At the HSE06-D3(BJ)//r2SCAN+rVV10 with a CCSD(T) cluster correction level, the etch step (*Si)2SnF2 + HF(g) → (*Si)SnF3 + *SiH (HF breaking the Sn-Si back bond; once the site has reacted with 1 F2; Sn in place of the reacting Si atom) on F-terminated Si(100)-(2×1) (one F per dimer atom) (1.18 nm² cell) (remark: not checked against measurements) shows an energy of adsorption before reaction (negative = favourable) of -0.33 eV and a reaction energy ΔEr (product relative to isolated reactants) of 0.00 eV. According to ωB97M-V//r2SCAN+rVV10, the etch step (*NH)(*O)2SiF + HF(g) → (*O)2SiF2···*NH2 (HF adding across the Si-N back bond; NH in place of one of the site's O neighbours) on α-cristobalite SiO₂(101) with 4.9 ≡Si-OH per nm² (one OH per surface Si bearing it) (1.63 nm² cell) (remark: not checked against measurements) has an adsorption energy of the reactant in the initial state, negative when bound of -0.41 eV, a ΔE from the separated reactants to the product of -0.42 eV and a reaction energy from the separated reactants to the product, at the best site found of -0.51 eV. According to RPBE//r2SCAN+rVV10, the reaction C3H8(g) → CH(CH3)2* + H* (dissociative adsorption) at two neighbouring atoms of a step's edge (bare C and bare C) on otherwise H-covered 4H-SiC(0001) with bilayer steps (2.62 nm² cell) (remark: not checked against measurements) has a ΔE_ads before reaction (negative if bound) of 0.16 eV and a ΔE_rxn from the separated reactants to the product of -1.07 eV. At the r2SCAN+rVV10 level, the etch step (*Ge)3GeH + H2O(g) → (*Ge)3Ge(OH) + H2(g) (H2O replacing H) on (111)-oriented germanium in which every top surface atom carries one H atom (1.25 nm² cell) (remark: not checked against measurements) shows an energy of adsorption before reaction (negative = favourable) of -0.13 eV, a net energy change from isolated reactants to isolated products of -0.03 eV, a reaction energy from separated reactants to adsorbed products of -0.07 eV and an energy required to desorb the volatile reaction product of 0.04 eV. According to RPBE//r2SCAN+rVV10, the reaction BH3(g) + H* → BH2* + H2(g) (exchange with a surface group; the two bonds swap partners) at a surface Si atom on Si₀.₅Ge₀.₅(001)-2×1 with H surface coverage, in-plane lattice constant fixed to that of Si (ε = −2.0%) (2.36 nm² cell) (remark: not checked against measurements; one random arrangement of the alloy) has a ΔE_ads before reaction (negative if bound) of -0.50 eV. According to RPBE//r2SCAN+rVV10, the etch step (*N)2SiF2 + HF(g) → (*N)SiF3 + *NH (HF breaking the Si-N back bond; once the site has reacted with 1 HF) on Si₃N₄ (amorphous, surface NH₂: 4.3 nm⁻², surface NH: 4.3 nm⁻²) (at the Si that starts bonded to F at 1.59, F at 1.61, N at 1.73 and N at 1.75 Å, whose 1.73 Å bond breaks, 1.16 nm² cell) (remark: not checked against measurements; one patch of a glass that a learned potential made; one site of one small amorphous model; the surface is metastable, as it has a lower form) has an energy of adsorption before reaction (negative = favourable) of -0.07 eV. At the HSE06-D3(BJ)//r2SCAN+rVV10 level, the ligand transfer O* + CCl4 → O-CCl3* + Cl*, which hands Cl to a top Hf atom (originally bonded to 5 O) on bare amorphous HfO2 (1.19 nm² cell) (remark: not checked against measurements; one patch of a glass that a learned potential made) shows an adsorption energy of the reactant in the initial state, negative when bound of -0.98 eV and a ΔE from the separated reactants to the product of -2.22 eV. According to RPBE//r2SCAN+rVV10, the reaction AsH3(g) → AsH2* + H* (dissociative adsorption; AsH2 goes to the Ga atom and H to the As atom) at two bonded surface atoms (bare Ga and bare As) on clean Al₀.₅Ga₀.₅As (110) (1.36 nm² cell) (remark: not checked against measurements; one random arrangement of the alloy) has a ΔE_ads before reaction (negative if bound) of -0.05 eV and a ΔE_rxn from the separated reactants to the product of -0.09 eV.